First-principles data

The (001) surface plane of scheelite-type neodymium arsenate (5.7 Å film) was studied in SCAN+rVV10, where its net magnetization equals 0.50 μB per atom.

A (0001) film of Co2Se3 (about 10 Å thick, with Fe for the outermost Co) was studied in DFT-HSE06, where its net magnetization equals 0.14 μB per atom.

Within DFT-HSE06, KRuPb2O6 (space group P21/c) is found to have a net magnetization of 0.14 μB per atom.

The (110) surface plane of USeTe (space group Pnma) (3.7 Å film) was studied in DFT (LDA), where its net magnetization equals 0.67 μB per atom.

Within DFT-HSE06, the (10-10) surface plane of CoPt (space group P-3m1) (6.9 Å film) (remark: doubtful: the cells may differ in a second way, such as a distortion that only some of them made, so their differences needn't come from the stated change) is found to have a net magnetization of 1.23 μB per atom.

A (100) film of Hf2IrCo2 (about 10 Å thick (on the ordered crystal's own axes)) was studied in HSEsol, where its net magnetization equals 0.47 μB per atom.

Within DFT-r2SCAN, the (110) surface plane of FeRhPd (space group P4/nmm) (7.6 Å film) is found to have a net magnetization of 1.47 μB per atom.

Within r2SCAN+rVV10, the (110) surface plane of CoAg3Cu2 (space group C2/m) (10.3 Å film) is found to have a net magnetization of 0.34 μB per atom.